Mn2BiTe in P-6m2
functional: PBEsol+DMFT
maximum dynamically screened moment of a d shell in the paramagnetic state: 3.394 Bohr magnetons
maximum instantaneous local moment of a d shell: 3.556 Bohr magnetons

InTi<sub>2</sub> in I4/mmm
functional: PBEsol+DMFT
maximum dynamically screened moment of a d shell in the paramagnetic state: 0.174 Bohr magnetons
maximum instantaneous local moment of a d shell: 1.676 Bohr magnetons
m*/m<sub>band</sub>: 1.244

InCu<sub>3</sub>O<sub>6</sub> in C2/m
functional: PBEsol+DMFT
maximum dynamically screened moment of a d shell in the paramagnetic state: 0.434 Bohr magnetons
maximum instantaneous local moment of a d shell: 1.023 Bohr magnetons

Fe<sub>13</sub>Ge<sub>3</sub> in Pm-3m, iron-site bismuth (Bi<sub>Fe</sub>) (site 2 of 4), substitution level 1/26
functional: PBEsol+DMFT
maximum dynamically screened moment of a d shell in the paramagnetic state: 2.403 Bohr magnetons
maximum instantaneous local moment of a d shell: 2.646 Bohr magnetons

GaPdO<sub>2</sub> in P6<sub>3</sub>/mmc, gallium-site silicon (Si<sub>Ga</sub>), 12.5% Si-doped
functional: PBEsol+DMFT
maximum dynamically screened moment of a d shell in the paramagnetic state: 0.176 Bohr magnetons
maximum instantaneous local moment of a d shell: 0.872 Bohr magnetons

Mn<sub>11</sub>Si<sub>5</sub> in Pm-3m
functional: PBEsol+DMFT
maximum dynamically screened moment of a d shell in the paramagnetic state: 2.248 Bohr magnetons
maximum instantaneous local moment of a d shell: 2.712 Bohr magnetons

La2CoMnO6 in R-3, (11-20) surface, 8.2 Å film
functional: PBEsol+DMFT
maximum dynamically screened moment of a d shell in the paramagnetic state: 2.965 Bohr magnetons
maximum instantaneous local moment of a d shell: 3.160 Bohr magnetons

TiSb4 in Cmmm
functional: PBEsol+DMFT
maximum dynamically screened moment of a d shell in the paramagnetic state: 0.319 Bohr magnetons
maximum instantaneous local moment of a d shell: 1.694 Bohr magnetons
m*/m<sub>band</sub>: 1.232

NiAl<sub>8</sub>MoTiTa in P3m1
functional: PBEsol+DMFT
maximum dynamically screened moment of a d shell in the paramagnetic state: 0.137 Bohr magnetons
maximum instantaneous local moment of a d shell: 1.795 Bohr magnetons
m*/m<sub>band</sub>: 1.093

NiCo<sub>7</sub> in Fm-3m, cobalt-site iridium (Ir<sub>Co</sub>) (next to 12 Co), 3.57% Ir-doped
functional: PBEsol+DMFT
maximum dynamically screened moment of a d shell in the paramagnetic state: 0.855 Bohr magnetons
maximum instantaneous local moment of a d shell: 1.644 Bohr magnetons

Pd<sub>3</sub>W in I4/mmm
functional: PBEsol+DMFT
maximum dynamically screened moment of a d shell in the paramagnetic state: 0.012 Bohr magnetons
maximum instantaneous local moment of a d shell: 0.792 Bohr magnetons

PdLaSi in Fdd2
functional: PBEsol+DMFT
maximum dynamically screened moment of a d shell in the paramagnetic state: 0.000 Bohr magnetons
maximum instantaneous local moment of a d shell: 0.755 Bohr magnetons
m*/m<sub>band</sub>: 1.007